Calculated properties

DD-PBE0 on HSE06 geometries run on wurtzite GaN (P63mc), Mn on Ga's site next to interstitial Be, charge +2, spin 2, about Cs symmetry, nucleus: Ga with 4 N at 1.94 to 1.95 Å, 3.18 Å from the atom with the most spin, mean of 2 alike (remark: the isotropic part lacks core polarization) finished: isotropic ⁶⁹Ga hyperfine coupling a = 14.9 MHz, axial ⁶⁹Ga hyperfine coupling b (A∥ = a + 2b) = 1.07 MHz